Calculated properties

WFeB4 [P-6m2] by DFT-r2SCAN => DOS at the Fermi level 0.22 per eV per atom
RbMgPuCl6 [P-31c] by DFT-HSE06 => calculated smallest valence-to-conduction band separation at the same k-point 3.67 eV
RbNa5P2 [Immm] by DFT-HSE06 => calculated smallest valence-to-conduction band separation at the same k-point 0.52 eV, calculated band gap with SOC 0.51 eV
LiZr3In4 [P4/mmm] by DFT-r2SCAN => reflectivity at 450 nm 50 %, reflectivity at 550 nm 49 %, reflectivity at 633 nm 51 %, reflectivity at 650 nm 51 %
Rb3U2ZrSe6 [C2/m] by r2SCAN+rVV10 => ⟨V_Bader⟩(Rb) 27.9 Å³, ⟨V_Bader⟩(U) 22.6 Å³, ⟨V_Bader⟩(Zr) 15.8 Å³, ⟨V_Bader⟩(Se) 35.9 Å³
FePd2Pt [P2_1/m] by DFT-r2SCAN => calculated band gap with SOC 0.00 eV
Ba3Pt2Bi3 [Cmcm] by r2SCAN+rVV10 => minimum platinum–bismuth bond distance d_min 2.79 Å, minimum barium–bismuth bond distance d_min 3.42 Å
Ruddlesden-Popper Sr2IrO4 by DFT-r2SCAN => real part of the dielectric function at 633 nm 6.3, imaginary part of the dielectric function at 633 nm 0.96
Ti2PdSb [P4/mmm] by DFT-r2SCAN => magnitude of the Ti spin magnetic moment with spin-orbit coupling 0.84 μ_B
Y3AsTe3 [P63/m] by r2SCAN+rVV10 => atomic volume 36.4 Å³ per atom
Ba4EuPt3O12 [C2/m] by DFT-r2SCAN => calculated energy gap 0.00 eV
Sr5Si3F [I4/mcm] by DFT-HSE06 => calculated energy gap 0.00 eV